Computed values

Task: estimate the HISS result for the (110) surface of PtAu4Ag [Cmc21] (8.4 Å film) (remark: doubtful: it includes the strain energy of another functional's geometry).
Answer: specific surface energy 1.17 J m-2

Q: What does HSEsol give for the (010) surface plane of MgBi2O4 [C2/m] (film thickness 5.0 Å)?
A: The IP is 5.67 eV.

Q: What does hybrid DFT (HSE06) give for BaO3 [Aea2]?
A: The theoretical lowest direct bandgap is 4.290 eV.

Task: estimate the OFR2 result for ZrIrP [Pnma].
Answer: DOS near EF (about ±0.4 eV) 0.245 states/eV per atom